First-principles data

NbSbCl [R3m] by PBE+D3(BJ) → DOS near EF (about ±0.2 eV) 0.510 states/eV per atom, mean Fermi velocity ⟨vF⟩ 4.320 10⁵ m/s